Computed values

Within r²SCAN, FrCsRb2Pt2H4 (space group Amm2) is found to have a formation energy per atom of -0.36 eV per atom.